Y₃CoO₆ [Cmc2₁]
functional: r2SCAN+rVV10
crystal density: 5.34 g/cm³
formation energy with respect to competing phases: 52 meV per atom
cohesive energy Ec: 6.76 eV/atom

Bi₂(SeO₃)₂(SeO₄) [C2/c]
functional: r²SCAN
crystal density: 6.00 g/cm³
formation energy with respect to competing phases: -21 meV per atom
cohesive energy Ec: 3.69 eV/atom